Simulation summary

When the (110) surface plane of RuAl2 (I4/mmm) (17.7 Å film) is calculated with DFT-PBEsol, the WF is 4.52 eV.
When the (100) surface plane of TiSi (Cmmm) (9.0 Å film) is calculated with DFT-PBEsol, the density of electronic states g(E) within roughly 0.2 eV on either side of the Fermi level is 0.767 states/eV per atom.
We ran DFT-PBEsol on hexagonal Na3Bi (P63/mmc) and found that its average volume per atom is 30.5 Å3/atom.
When Se substituting for S (site 1 of 4) in Ta3NbS8 (Pmm2) (1 in 16) is calculated with optB88-vdW (remark: doubtful), the density of electronic states g(E) within roughly 0.4 eV on either side of the Fermi level is 0.627 states/eV per atom.